{"compound": "sixfold-coordinated site on the α-AlF3 (01-12) surface", "system": "ligand transfer F* + Sn(acac)2 → acac* + SnF(acac), which hands acac to a top Al atom (originally bonded to 6 F), 1.92 nm² cell", "method": "HSE06-D3(BJ)//r2SCAN+rVV10", "remark": "not checked against measurements; the product has a lower form", "ΔE_rxn (separated reactants → separated products) [eV]": -1.05, "energy of the desorbed gaseous product relative to its adsorbed state [eV]": 2.65}
{"compound": "baddeleyite (ZrO2)", "system": "complex formed by C incorporated on the O sublattice and La incorporated on the Zr sublattice, charge 0, spin 1/2, on the O site with 4 Zr at a mean 2.21 Å, about C1 symmetry, nucleus: O with 4 Zr at 2.20 to 2.24 Å, 2.72 Å from the atom with the most spin", "method": "hybrid DFT (HSE06)", "a_iso(¹⁷O) [MHz]": -4.80, "A_dip(¹⁷O) (A∥ = A_iso + 2A_dip) [MHz]": -2.24, "e²qQ/h for ¹⁷O [MHz]": 0.69, "EFG asymmetry (Vxx − Vyy)/Vzz": 0.59, "spin-up minus spin-down electron count in the atom's Voronoi cell [electrons]": 0.013, "integrated s spin density inside the atomic PAW sphere [electrons]": 0.001}
{"compound": "substitutional carbon on the silicon site in the vicinity of the polar-face 4H-SiC/SiO2 interface", "system": "2.3 Å into the amorphous SiO2 from interface 2, the C face, (000-1), of 4H-SiC against SiO2, at a site bonded to 4 O", "method": "DFT (r2SCAN)", "remark": "one site in one model; includes a wider rearrangement of the stack; involves a charge that breaks a bond of the interface's own; not converged with the cell's size; the same calculation in HSE06 missed its lab check", "Hubbard U of the defect level, U_eff, with q = 0 as the middle charge state [eV]": 2.65, "Hubbard U of the defect level, U_eff, with q = -1 as the middle charge state [eV]": -0.12}
{"compound": "clean (0001) surface of ruthenium", "system": "band of the symmetric N-C stretch of CH3 bonded to N (one mode per cell) at the reacting site before the step SiMe3* → SiMe2* + Me* (earlier: SiMe3(NMe2) dissociates at its bond to NMe2), 1.0 nm² cell", "method": "DFT-PBEsol", "remark": "such values missed their lab check in r2SCAN+rVV10", "harmonic normal-mode frequency [cm^-1]": 928}